At the r²SCAN level, perovskite CaZrS$_{3}$ (space group Pnma) (300 K) shows a κ$_{L}$ ∥ a (within one 100 nm grain) of 1.7 W/(m·K), a lattice contribution to the thermal conductivity along b within one grain of size 100 nm of 1.7 W/(m·K) and a phonon thermal conductivity in the c direction inside one 100 nm grain of 1.5 W/(m·K).
According to r²SCAN, Hf$_{3}$N$_{4}$ (space group C2/m) (600 K) has a κ$_{L}$ ∥ a (within one 100 nm grain) of 3.5 W/(m·K), a lattice contribution to the thermal conductivity along b within one grain of size 100 nm of 6.4 W/(m·K) and a phonon thermal conductivity in the c direction inside one 100 nm grain of 4.0 W/(m·K).
At the r²SCAN level, ZnBeSe$_{2}$ (space group I-42d) (600 K) shows a κ$_{L}$ ∥ a (within one 100 nm grain) of 4.5 W/(m·K), a lattice contribution to the thermal conductivity along b within one grain of size 100 nm of 4.5 W/(m·K) and a phonon thermal conductivity in the c direction inside one 100 nm grain of 4.2 W/(m·K).
According to r²SCAN+U, Co(VO)$_{2}$(PO$_{4}$)$_{2}$ (space group P2$_{1}$/c) (600 K) has a κ$_{L}$ ∥ a (within one 100 nm grain) of 2.5 W/(m·K), a lattice contribution to the thermal conductivity along b within one grain of size 100 nm of 2.4 W/(m·K) and a phonon thermal conductivity in the c direction inside one 100 nm grain of 2.1 W/(m·K).
According to r²SCAN, Na$_{2}$Ge$_{3}$P$_{3}$ (space group C2/m) (300 K) has a κ$_{L}$ ∥ a (within one 100 nm grain) of 0.55 W/(m·K), a lattice contribution to the thermal conductivity along b within one grain of size 100 nm of 2.8 W/(m·K) and a phonon thermal conductivity in the c direction inside one 100 nm grain of 0.56 W/(m·K).
At the r²SCAN+U level, harmunite (CaFe$_{2}$O$_{4}$) (600 K) shows a κ$_{L}$ ∥ a (within one 100 nm grain) of 2.7 W/(m·K), a lattice contribution to the thermal conductivity along b within one grain of size 100 nm of 4.7 W/(m·K) and a phonon thermal conductivity in the c direction inside one 100 nm grain of 2.7 W/(m·K).
According to r²SCAN, Ca$_{2}$LaNbO$_{6}$ (space group R3) (300 K) has a κ$_{L}$ ∥ a (within one 100 nm grain) of 2.3 W/(m·K), a lattice contribution to the thermal conductivity along b within one grain of size 100 nm of 2.3 W/(m·K) and a phonon thermal conductivity in the c direction inside one 100 nm grain of 2.0 W/(m·K).
According to r²SCAN, CdPdF$_{6}$ (space group R-3) (300 K) has a κ$_{L}$ ∥ a (within one 100 nm grain) of 2.0 W/(m·K), a lattice contribution to the thermal conductivity along b within one grain of size 100 nm of 2.0 W/(m·K) and a phonon thermal conductivity in the c direction inside one 100 nm grain of 2.6 W/(m·K).
According to r²SCAN, Ca2SnO4 (space group Imma) (at 300 K) has a κ$_{L}$ ∥ a (within one 100 nm grain) of 8.5 W/(m·K), a lattice contribution to the thermal conductivity along b within one grain of size 100 nm of 6.3 W/(m·K) and a phonon thermal conductivity in the c direction inside one 100 nm grain of 6.3 W/(m·K).
At the r²SCAN+U level, ZnNiGeO$_{4}$ (space group P4$_{1}$22) (600 K) shows a κ$_{L}$ ∥ a (within one 100 nm grain) of 5.4 W/(m·K), a lattice contribution to the thermal conductivity along b within one grain of size 100 nm of 5.4 W/(m·K) and a phonon thermal conductivity in the c direction inside one 100 nm grain of 5.8 W/(m·K).
According to r²SCAN, MgZnPtO$_{4}$ (space group Imma) (300 K) has a κ$_{L}$ ∥ a (within one 100 nm grain) of 12 W/(m·K), a lattice contribution to the thermal conductivity along b within one grain of size 100 nm of 19 W/(m·K) and a phonon thermal conductivity in the c direction inside one 100 nm grain of 9.1 W/(m·K).
According to r²SCAN, Y$_{5}$ScN$_{6}$ (space group C2/m) (600 K) has a κ$_{L}$ ∥ a (within one 100 nm grain) of 3.2 W/(m·K), a lattice contribution to the thermal conductivity along b within one grain of size 100 nm of 3.0 W/(m·K) and a phonon thermal conductivity in the c direction inside one 100 nm grain of 3.1 W/(m·K).
According to r²SCAN+rVV10, MgCdZn$_{2}$Se$_{4}$ (space group I-42m) (300 K) has a κ$_{L}$ ∥ a (within one 100 nm grain) of 3.7 W/(m·K), a lattice contribution to the thermal conductivity along b within one grain of size 100 nm of 3.7 W/(m·K) and a phonon thermal conductivity in the c direction inside one 100 nm grain of 3.0 W/(m·K).
According to r²SCAN, Cu$_{2}$SiSe$_{3}$ (space group Cmc2$_{1}$) (600 K) has a κ$_{L}$ ∥ a (within one 100 nm grain) of 1.1 W/(m·K), a lattice contribution to the thermal conductivity along b within one grain of size 100 nm of 1.1 W/(m·K) and a phonon thermal conductivity in the c direction inside one 100 nm grain of 1.2 W/(m·K).
At the r²SCAN level, Ba3Sc2O5Se (space group P4/mmm) (at 300 K) shows a κ$_{L}$ ∥ a (within one 100 nm grain) of 3.7 W/(m·K), a lattice contribution to the thermal conductivity along b within one grain of size 100 nm of 3.7 W/(m·K) and a phonon thermal conductivity in the c direction inside one 100 nm grain of 1.1 W/(m·K).
According to r²SCAN, Hf2N2S (space group P-3m1) (at 300 K) has a κ$_{L}$ ∥ a (within one 100 nm grain) of 11 W/(m·K), a lattice contribution to the thermal conductivity along b within one grain of size 100 nm of 11 W/(m·K) and a phonon thermal conductivity in the c direction inside one 100 nm grain of 4.1 W/(m·K).